The Mn_{Ga}–V_{Ga} center in gallium mononitride (charge +1, spin 2, about C1 symmetry, nucleus: Mn with 4 N at 1.68 to 1.86 Å, part of the defect and with the most spin) was studied in PBEsol on HSE06 geometries (remark: not checked against measurements; a state with opposed spins is lower; the ground state is unsure), where its C_Q(⁵⁵Mn) equals -25.3 MHz.